At the PET-OMat-S (machine-learned potential) level, monoclinic Ta$_2$NbW$_3$ in Pm, #6 shows an energy of mixing ΔE$_{mix}$ (reference states: NbW and TaW, both in space group Amm2) of -8.720 meV atom⁻¹.